1. antipolar orthorhombic HfO2 (space group 61, Pbca) with Y occupying 12.5% of cation sites and compensating vacancies on 3.12% of O sites, dopant layers filling adjacent cation planes in turn along the polar phase's b axis, unstrained Hf28Y4O62 supercell: DFT (PBEsol) smallest of the three pseudocubic lattice parameters 5.058 Å, middle pseudocubic lattice parameter 5.101 Å, longest pseudocubic lattice constant 5.220 Å
2. polar o-Hf0.5Zr0.5O2 with 12.5% of the cations replaced by Ti, in-plane lattice fixed to the polar phase's (001) plane at -2% biaxial strain, most stable orientation of this phase, one Hf14Zr14Ti4O64 special quasirandom structure: DFT (LDA) (remark: not checked against measurements) smallest of the three pseudocubic lattice parameters 4.854 Å, middle pseudocubic lattice parameter 5.068 Å, longest pseudocubic lattice constant 5.189 Å
3. Er-doped antipolar orthorhombic Pbca Hf0.5Zr0.5O2 with 6.25% Er on the cation sites and 1.56% charge-compensating O vacancies on the O sites, in-plane lattice fixed to the polar phase's (001) plane at +2% biaxial strain, most stable orientation of this phase, one Hf15Zr15Er2O63 special quasirandom structure: DFT (r2SCAN) (remark: not checked against measurements) smallest of the three pseudocubic lattice parameters 4.968 Å, middle pseudocubic lattice parameter 5.167 Å, longest pseudocubic lattice constant 5.382 Å
4. non-polar orthorhombic (Pbcn) Hf0.5Zr0.5O2 with N on 1.56% of the anion sites and F on 1.56% of the anion sites, stress-free, one quasi-random Hf16Zr16O62NF cell: DFT (r2SCAN) (remark: not checked against measurements) smallest of the three pseudocubic lattice parameters 4.952 Å, middle pseudocubic lattice parameter 5.232 Å, longest pseudocubic lattice constant 5.731 Å
5. noncentrosymmetric orthorhombic Pca2₁ polymorph of ZrO2, pinned to the (101) surface mesh of the polar phase at +1% biaxial strain, own lowest-energy film orientation: DFT (PBEsol) (remark: not checked against measurements) smallest of the three pseudocubic lattice parameters 5.062 Å, middle pseudocubic lattice parameter 5.101 Å, longest pseudocubic lattice constant 5.276 Å
6. monoclinic (P21/c) HfO2 with Ca on 3.12% of the cation sites and W on 3.12% of the cation sites, stress-free, one quasi-random Hf30CaWO64 cell: DFT (LDA) (remark: not checked against measurements) smallest of the three pseudocubic lattice parameters 5.053 Å, middle pseudocubic lattice parameter 5.144 Å, longest pseudocubic lattice constant 5.210 Å
7. Lu-doped antipolar orthorhombic Pbca ZrO2 with 6.25% Lu on the cation sites and 1.56% charge-compensating O vacancies on the O sites, in-plane lattice fixed to the polar phase's (001) plane at 0% biaxial strain, most stable orientation of this phase, one Zr30Lu2O63 special quasirandom structure: r²SCAN+rVV10 (remark: not checked against measurements) smallest of the three pseudocubic lattice parameters 5.052 Å, middle pseudocubic lattice parameter 5.071 Å, longest pseudocubic lattice constant 5.274 Å
8. Eu-doped antipolar orthorhombic Pbca HfO2 with 12.5% Eu on the cation sites and 3.12% charge-compensating O vacancies on the O sites, fully relaxed, single Hf28Eu4O62 SQS: r²SCAN+rVV10 (remark: not checked against measurements) smallest of the three pseudocubic lattice parameters 5.053 Å, middle pseudocubic lattice parameter 5.121 Å, longest pseudocubic lattice constant 5.258 Å
9. antipolar o-HfO2 (Pbca) with 6.25% of cation sites occupied by Ba and 6.25% by W, fully relaxed, single Hf28Ba2W2O64 SQS: DFT (PBEsol) (remark: not checked against measurements) smallest of the three pseudocubic lattice parameters 5.048 Å, middle pseudocubic lattice parameter 5.098 Å, longest pseudocubic lattice constant 5.240 Å
10. monoclinic (P21/c) ZrO2 with La on 3.12% of cation sites and H on 1.56% of anion sites, fully relaxed, single Zr31LaO63H SQS: DFT (LDA) (remark: not checked against measurements) smallest of the three pseudocubic lattice parameters 5.102 Å, middle pseudocubic lattice parameter 5.194 Å, longest pseudocubic lattice constant 5.246 Å
11. monoclinic (P21/c) HfO2 with Y on 3.12% of cation sites and H on 1.56% of anion sites, fully relaxed, single Hf31YO63H SQS: DFT (PBEsol) (remark: not checked against measurements) smallest of the three pseudocubic lattice parameters 5.108 Å, middle pseudocubic lattice parameter 5.178 Å, longest pseudocubic lattice constant 5.280 Å
12. monoclinic (P21/c) ZrO2 with Sc on 6.25% of the cation sites and W on 3.12% of the cation sites, stress-free, one quasi-random Zr29Sc2WO64 cell: DFT (PBEsol) (remark: not checked against measurements) smallest of the three pseudocubic lattice parameters 5.118 Å, middle pseudocubic lattice parameter 5.199 Å, longest pseudocubic lattice constant 5.288 Å
13. non-polar orthorhombic (Pbcn) HfO2 with N on 3.12% of the anion sites and compensating vacancies on 1.56% of the O sites, coherent with the polar phase's (001) plane at -2% biaxial strain, in its own energetically preferred orientation, Hf32O61N2 simulation cell: r²SCAN+rVV10 (remark: not checked against measurements) smallest of the three pseudocubic lattice parameters 4.919 Å, middle pseudocubic lattice parameter 5.123 Å, longest pseudocubic lattice constant 5.711 Å
14. Hf0.5Zr0.5O2 with the monoclinic P21/c structure and dual cation substitution by Zn (3.12%) and W (3.12%), fully relaxed, single Hf15Zr15ZnWO64 SQS: DFT (PBEsol) (remark: not checked against measurements) smallest of the three pseudocubic lattice parameters 5.104 Å, middle pseudocubic lattice parameter 5.182 Å, longest pseudocubic lattice constant 5.275 Å
15. polar orthorhombic (Pca21) Hf0.5Zr0.5O2 with Mg on 6.25% of the cation sites and compensating vacancies on 3.12% of the O sites, clamped to the polar phase's (001) plane at +2% biaxial strain, in its own lowest orientation, one quasi-random Hf15Zr15Mg2O62 cell: DFT (PBEsol) (remark: not checked against measurements) smallest of the three pseudocubic lattice parameters 4.980 Å, middle pseudocubic lattice parameter 5.141 Å, longest pseudocubic lattice constant 5.318 Å
16. tetragonal (P42/nmc) HfO2 with Tm on 6.25% of the cation sites and compensating vacancies on 1.56% of the O sites, stress-free, one quasi-random Hf30Tm2O63 cell: hybrid DFT (HSE06) (remark: not checked against measurements; the tetragonal cell is distorted, and is tetragonal only on average) smallest of the three pseudocubic lattice parameters 5.078 Å, middle pseudocubic lattice parameter 5.099 Å, longest pseudocubic lattice constant 5.177 Å
17. antipolar orthorhombic (Pbca) HfO2 with Sc on 6.25% of the cation sites and compensating vacancies on 1.56% of the O sites, clamped to the polar phase's (111) plane at -1% biaxial strain, in its own lowest orientation, one quasi-random Hf30Sc2O63 cell: DFT (r2SCAN) (remark: not checked against measurements) smallest of the three pseudocubic lattice parameters 4.997 Å, middle pseudocubic lattice parameter 5.054 Å, longest pseudocubic lattice constant 5.218 Å
18. antipolar orthorhombic (Pbca) HfO2 with Y on 6.25% of the cation sites and Ta on 6.25% of the cation sites, clamped to the polar phase's (001) plane at 0% biaxial strain, in its own lowest orientation, one quasi-random Hf28Y2Ta2O64 cell: r²SCAN+rVV10 (remark: not checked against measurements) smallest of the three pseudocubic lattice parameters 5.008 Å, middle pseudocubic lattice parameter 5.030 Å, longest pseudocubic lattice constant 5.239 Å
19. yttrium- and vanadium-codoped HfO2, space group Pbcn (No. 60), cation-site fractions 9.38% Y and 9.38% V, fully relaxed, single Hf26Y3V3O64 SQS: r²SCAN+rVV10 (remark: not checked against measurements) smallest of the three pseudocubic lattice parameters 4.919 Å, middle pseudocubic lattice parameter 5.171 Å, longest pseudocubic lattice constant 5.652 Å
20. tetragonal (P42/nmc) HfO2 with La on 6.25% of the cation sites and V on 6.25% of the cation sites, stress-free, one quasi-random Hf28La2V2O64 cell: hybrid DFT (HSE06) (remark: not checked against measurements; the tetragonal cell is distorted, and is tetragonal only on average) smallest of the three pseudocubic lattice parameters 5.095 Å, middle pseudocubic lattice parameter 5.118 Å, longest pseudocubic lattice constant 5.235 Å
21. tetragonal (P42/nmc) Hf0.25Zr0.75O2 with Ca on 6.25% of the cation sites and compensating vacancies on 3.12% of the O sites, stress-free, one quasi-random Zr23Hf7Ca2O62 cell: hybrid DFT (HSE06) (remark: not checked against measurements; the tetragonal cell is distorted, and is tetragonal only on average) smallest of the three pseudocubic lattice parameters 5.109 Å, middle pseudocubic lattice parameter 5.113 Å, longest pseudocubic lattice constant 5.164 Å
22. tetragonal (P42/nmc) ZrO2:Y with Y at a cation-site fraction of 12.5% and compensating V_O at an O-site fraction of 3.12%, in-plane lattice fixed to the polar phase's (001) plane at -2% biaxial strain, most stable orientation of this phase, one Zr28Y4O62 special quasirandom structure: DFT (LDA) (remark: not checked against measurements) smallest of the three pseudocubic lattice parameters 4.955 Å, middle pseudocubic lattice parameter 5.106 Å, longest pseudocubic lattice constant 5.115 Å
23. ZrO2 with the monoclinic P21/c structure and dual cation substitution by Ge (3.12%) and Ce (3.12%), fully relaxed, single Zr30GeCeO64 SQS: DFT (PBEsol) (remark: not checked against measurements) smallest of the three pseudocubic lattice parameters 5.137 Å, middle pseudocubic lattice parameter 5.189 Å, longest pseudocubic lattice constant 5.330 Å
24. antipolar orthorhombic (Pbca) ZrO2 with Ce on 6.25% of the cation sites, clamped to the polar phase's (001) plane at +3% biaxial strain, in its own lowest orientation, one quasi-random Zr30Ce2O64 cell: DFT (r2SCAN) (remark: not checked against measurements) smallest of the three pseudocubic lattice parameters 4.947 Å, middle pseudocubic lattice parameter 5.251 Å, longest pseudocubic lattice constant 5.464 Å